According to optB86b-vdW, a freestanding sheet of Mo4 S4 Se6 W1 (remark: doubtful) has a CBM depth below vacuum of 4.12 eV. According to r2SCAN, the (010) surface of CaLa2HfO6 (space group P21/c) (9.0 Å film) has a CBM depth below vacuum of 1.81 eV.